Computed values

Calculations on Al2 Ga1 Gd1 O6 in Cm, No. 8 with DFT-r2SCAN yield a largest spin moment on one atom of 6.755 μB.

With PET-OMAD-S (machine-learned potential), we obtain for As1 In3 P2 in I-4m2, No. 119 (remark: without LO-TO splitting) a highest zone-center phonon frequency of 314 cm⁻¹.

With DFT-PBEsol, we obtain for Au1 Cl6 Cs2 Ga1 in Fm-3m, No. 225 (cell parameters taken from Rb2AuGaCl6) a mean distance to the nearest neighbour of 2.650 Å and a mean distance from the Cs site to its 12 nearest neighbours of 3.555 Å.

Calculations on Ag3 Pd3 Sn2 in Pmm2, No. 25 with MACE-MPA-0 (machine-learned potential) yield a volume of 18 Å³ per atom.

With DFT-PBE, we obtain for ScIn3N4 in Pm-3m (+2.4% uniaxial strain along [111]) (remark: without LO-TO splitting) a highest zone-center phonon frequency of 460 cm⁻¹.

With DFT-PBEsol, we obtain for Mo3Cr3Si2 in R32 a density of states within about 0.2 eV of the Fermi level of 0.643 states/eV per atom.

Calculations on ZrO2 in P42/nmc with GW (G₀W₀@PBE) yield a calculated band gap of 5.5 eV. As measured, it has a band gap of 5.8 eV (tetragonal).

With DFT-PBEsol, we obtain for Cs1 O1 Rb1 in F-43m, No. 216 ((001) in-plane biaxial strain of -1%) an energy relative to the unstrained cell of 1.413 meV/atom and a mean in-plane stress, positive in tension of -0.744 GPa.

Calculations on La2 Mo1 N4 V1 in P-6m2, No. 187 with DFT-PBEsol yield a volume of 12 Å³ per atom.

Calculations on Al1 As1 Ga3 Sb3 in Amm2, No. 38 ((001)-plane biaxial strain: +2.4%, cell clamped out of plane) with CHGNet 0.3.0 (machine-learned potential) yield an energy relative to the unstrained cell of 7.985 meV/atom and a mean in-plane stress, positive in tension of 1.804 GPa.

With DFT-PBEsol, we obtain for Ge1 Si3 Ta1 Zr3 in Pm, No. 6 (remark: doubtful: the cells may differ in a second way, such as a distortion that only some of them made, so their differences needn't come from the stated change) a formation energy of -0.8 eV per atom.

With HSE06@PBE, we obtain for Cd3ZnTe2Se2 in Amm2 (-1.2% uniaxial strain along [001]) a calculated band gap of 1.2 eV.

With DFT-PBE, we obtain for TiTaRuAl in P4mm (remark: without LO-TO splitting) a highest zone-center phonon frequency of 280 cm⁻¹.

Calculations on Ge3 Si5 in Cmm2, No. 35 (uniaxially strained by +1.6% along [010], zero transverse strain) with Tersoff (force field) (remark: without LO-TO splitting) yield a highest zone-center phonon frequency of 508 cm⁻¹.

Calculations on Al3 Ni1 Ru2 in Cmmm, No. 65 with DFT (LDA) (remark: doubtful: the average over energy may be far from the value at the Fermi level itself, and can even change the other way) yield a density of states within about 0.2 eV of the Fermi level of 0.248 states/eV per atom.

Calculations on K4Ga4SSe7 in P3m1 (at 2 GPa) with rev-vdW-DF2 yield a lattice constant a of 3.831 Å, a lattice constant c of 34.78 Å, a density of 3.831 g/cm³ and a mean distance to the nearest neighbour of 2.749 Å.

With r2SCAN+rVV10, we obtain for Cd1 Mo1 O6 Te1 in P-421m, No. 113 ((001) in-plane biaxial strain of +2%) an energy relative to the unstrained cell of 6.304 meV/atom and a mean in-plane stress, positive in tension of 3.544 GPa.

Calculations on K4NaCl5 in I4/m (at 2 GPa) with DFT-PBE yield a change in volume of -8.727 %.

With PBE0@PBE, we obtain for Mg4GeSiO8 in P3m1 (+2.25% biaxial strain in the (10-10) plane) a calculated smallest direct gap of 6.322 eV.

Calculations on In4 S3 Se1 in Pm, No. 6 (shear strain of +3.6% between the [001] and [010] directions) with MS2 yield a hole mass (harmonic mean over directions) of 0.332 m_e.

With PET-MAD-S 1.6+D3(BJ) (machine-learned potential), we obtain for Al1 Ga3 In3 P7 in R3m, No. 160 a shear modulus (Hill average) of 39.47 GPa, a Young's modulus (Hill average) of 100.6 GPa, an elastic constant C11 of 132.8 GPa, an elastic constant C12 of 47.18 GPa, an elastic constant C13 of 39.61 GPa and an elastic constant C33 of 151.1 GPa.

Calculations on Cd1 Hg3 in P63/mmc, No. 194 with revPBE+D3(BJ) yield a volume of 23 Å³ per atom.

Calculations on zinc-blende ZnO (uniaxially strained by +1.6% along [111], zero transverse strain) with GW (G₀W₀@PBE) yield a calculated smallest direct gap of 1.601 eV. Experimentally, unstrained ZnO (zinc blende, F-43m) has a band gap of 3.27 eV.

With SevenNet-0 (machine-learned potential), we obtain for C1 Ni2 S1 W2 in Pmn21, No. 31 (remark: without LO-TO splitting) a highest zone-center phonon frequency of 570 cm⁻¹.